Simulation summary

Crystal, System, Method, Remark, Quadrupole coupling constant CQ(²⁷Al) [MHz], N↑ − N↓ in the atom's Voronoi cell [electrons]
AlN, "complex formed by Ge substituting for Al and Ca substituting for Al, charge +1, spin 1/2, about C1 symmetry, nucleus: Al with 4 N at 1.86 to 1.90 Å, 1.9 Å from the atom with the most spin, the higher in isotropic coupling's size of 2 such", DD-PBE0 on HSE06 geometries, -, 6.39, -0.004
corundum (Al2O3), "Be substituting for Al, charge +2, spin 3/2, about C3 symmetry, nucleus: Al with 6 O at 1.85 to 1.97 Å, 3.41 Å from the atom with the most spin, mean of 3 alike", PBEsol on HSE06 geometries, -, 1.80, 0.000
hexagonal La2O3, "complex formed by Y substituting for La and Al substituting for La, charge +1, spin 1/2, about C1 symmetry, nucleus: Al with 4 O at 1.80 to 1.81 Å, part of the defect, 3.58 Å from the atom with the most spin", r2SCAN on HSE06 geometries, "a lower, rearranged state exists", 8.06, -0.001
4H-SiC, "complex formed by Be substituting for Si and Al substituting for Si, 4H polytype, charge 0, spin 1/2, on the hexagonal site of Si and the quasi-cubic site of Si, about Cs symmetry, nucleus: Al with 4 C at 1.95 to 2.08 Å, part of the defect, 4.46 Å from the atom with the most spin", DD-PBE0 on HSE06 geometries, the ground state is unsure; may be spin-contaminated, 10.6, -0.011